When CuAuAl2Te4 [I-4, #82] is calculated with r2SCAN+rVV10 and r2SCAN, the longitudinal e_max is 0.05 C/m2, the maximum longitudinal piezoelectric strain coefficient is 0.9 pC/N, the max. shear d coefficient is 2.5 pC/N, the magnitude of the piezoelectric charge constant under hydrostatic pressure is 0.0 pC/N, the maximum g33 over all directions is 9.5 mV m/N and the max. thickness-mode k² is 0.0 %.
We ran r2SCAN+rVV10 and r2SCAN on HgZnTe2 [Cm] and found that its longitudinal e_max is 0.09 C/m2, its maximum longitudinal piezoelectric strain coefficient is 1.9 pC/N, its max. shear d coefficient is 3.2 pC/N, its magnitude of the piezoelectric charge constant under hydrostatic pressure is 0.3 pC/N, its maximum g33 over all directions is 14.2 mV m/N and its max. thickness-mode k² is 0.1 %.